According to AMSET without the carriers' screening of phonons (r2SCAN's bands fitted to HSE06's, with spin-orbit coupling), BaSrHgSn [F-43m] has a Seebeck coefficient with 10¹⁹ holes per cm³ at 300 K by AMSET of 340 μV/K, a rate at which polar phonons scatter holes in the pure crystal at 300 K of 13.0 per ps and a share of polar phonons in the pure crystal's scattering of holes at 300 K of 81 %.
According to AMSET (r2SCAN's bands fitted to HSE06's, with spin-orbit coupling), half-Heusler ZrIrAs [F-43m] (temperature: 300, bands: hse06, carriers: holes, doping: 19) has a Seebeck coefficient with 10¹⁹ holes per cm³ at 300 K by AMSET of 271 μV/K, a peak power factor with holes at 300 K by AMSET of 40.6 μW/(cm K²), a peak power factor with holes at 300 K by AMSET along the best axis of 40.6 μW/(cm K²), a ratio of the best axis's peak power factor with holes at 300 K by AMSET to the worst axis's at that doping of 1.0 and a peak figure of merit with holes at 300 K for an assumed lattice of 0.69.
According to AMSET without the carriers' screening of phonons (r2SCAN's bands fitted to HSE06's, with spin-orbit coupling), LiBiSe$_2$ [R-3m] (temperature: 300, bands: hse06, carriers: holes, doping: 19) has a Seebeck coefficient with 10¹⁹ holes per cm³ at 300 K by AMSET of 258 μV/K, a peak power factor with holes at 300 K by AMSET of 3.7 μW/(cm K²), a peak power factor with holes at 300 K by AMSET along the best axis of 5.7 μW/(cm K²), a ratio of the best axis's peak power factor with holes at 300 K by AMSET to the worst axis's at that doping of 2.1 and a peak figure of merit with holes at 300 K for an assumed lattice of 0.09.
At the AMSET without the carriers' screening of phonons (r2SCAN's bands fitted to HSE06's, with spin-orbit coupling) level, Sc$_3$Hf$_2$Pt$_2$Au$_3$Sn$_5$ [Imm2] (temperature: 300, bands: hse06, carriers: holes, doping: 19) shows a Seebeck coefficient with 10¹⁹ holes per cm³ at 300 K by AMSET of 300 μV/K, a peak power factor with holes at 300 K by AMSET of 31.8 μW/(cm K²), a peak power factor with holes at 300 K by AMSET along the best axis of 34.7 μW/(cm K²), a ratio of the best axis's peak power factor with holes at 300 K by AMSET to the worst axis's at that doping of 1.3 and a peak figure of merit with holes at 300 K for an assumed lattice of 0.55.
At the AMSET without the carriers' screening of phonons (r2SCAN's bands fitted to HSE06's, with spin-orbit coupling) level, KTl$_3$Cu$_4$O$_4$ [C2] (temperature: 300, bands: hse06, carriers: holes, doping: 19) shows a Seebeck coefficient with 10¹⁹ holes per cm³ at 300 K by AMSET of 456 μV/K, a peak power factor with holes at 300 K by AMSET of 2.7 μW/(cm K²), a peak power factor with holes at 300 K by AMSET along the best axis of 4.3 μW/(cm K²), a ratio of the best axis's peak power factor with holes at 300 K by AMSET to the worst axis's at that doping of 2.5 and a peak figure of merit with holes at 300 K for an assumed lattice of 0.08.
According to AMSET without the carriers' screening of phonons (r2SCAN's bands fitted to HSE06's, with spin-orbit coupling), RbGaSb$_4$ [Pnma] (temperature: 300, bands: hse06, carriers: holes, doping: 19) has a Seebeck coefficient with 10¹⁹ holes per cm³ at 300 K by AMSET of 246 μV/K, a peak power factor with holes at 300 K by AMSET of 7.0 μW/(cm K²), a peak power factor with holes at 300 K by AMSET along the best axis of 10.4 μW/(cm K²), a ratio of the best axis's peak power factor with holes at 300 K by AMSET to the worst axis's at that doping of 4.8 and a peak figure of merit with holes at 300 K for an assumed lattice of 0.19.
At the AMSET without the carriers' screening of phonons (r2SCAN's bands fitted to HSE06's, with spin-orbit coupling) level, BaGe$_2$P$_2$ [P4$_2$mc] (temperature: 300, bands: hse06, carriers: holes, doping: 19) shows a Seebeck coefficient with 10¹⁹ holes per cm³ at 300 K by AMSET of 170 μV/K, a peak power factor with holes at 300 K by AMSET of 3.7 μW/(cm K²), a peak power factor with holes at 300 K by AMSET along the best axis of 3.8 μW/(cm K²), a ratio of the best axis's peak power factor with holes at 300 K by AMSET to the worst axis's at that doping of 1.0 and a peak figure of merit with holes at 300 K for an assumed lattice of 0.10.
According to AMSET without the carriers' screening of phonons (r2SCAN's bands fitted to HSE06's, with spin-orbit coupling), RbGe$_3$As$_3$ [Pnma] (temperature: 300, bands: hse06, carriers: holes, doping: 19) has a Seebeck coefficient with 10¹⁹ holes per cm³ at 300 K by AMSET of 380 μV/K, a peak power factor with holes at 300 K by AMSET of 5.3 μW/(cm K²), a peak power factor with holes at 300 K by AMSET along the best axis of 10.3 μW/(cm K²), a ratio of the best axis's peak power factor with holes at 300 K by AMSET to the worst axis's at that doping of 37.3 and a peak figure of merit with holes at 300 K for an assumed lattice of 0.15.